Computed values

With HISS + transition-state theory with r²SCAN prefactors, we obtain for H_i defect in amorphous Sn-Zn oxide, cation ratio Sn:Zn = 1:1 (155-atom supercell, sample 1) (remark: a learned potential made the glass; the activation energy is too high, to judge by measurements on In-Ga-Zn oxides) an Ea from an Arrhenius fit of the defect diffusivity over 100–400 °C, charge state +1 of 1.51 eV and a lg(D0 / cm² s⁻¹), charge state +1, Arrhenius fit over 100–400 °C of -0.9.
Calculations on H_i defect in amorphous In-Ga oxide, cation ratio In:Ga = 1:1 (180-atom supercell, sample 4) with HISS + transition-state theory with r²SCAN prefactors (remark: a learned potential made the glass; the activation energy is too high, to judge by measurements) yield an Ea from an Arrhenius fit of the defect diffusivity over 100–400 °C, charge state +1 of 1.34 eV and a lg(D0 / cm² s⁻¹), charge state +1, Arrhenius fit over 100–400 °C of -1.4.
Calculations on H_i in a-In-Sn-Zn-O (In:Sn:Zn = 4:1:1) (150-atom supercell, sample 5) with r²SCAN + transition-state theory (remark: a learned potential made the glass; the activation energy is too high, to judge by measurements on In-Ga-Zn oxides) yield an Ea from an Arrhenius fit of the defect diffusivity over 100–400 °C, charge state +1 of 1.21 eV and a lg(D0 / cm² s⁻¹), charge state +1, Arrhenius fit over 100–400 °C of -1.4.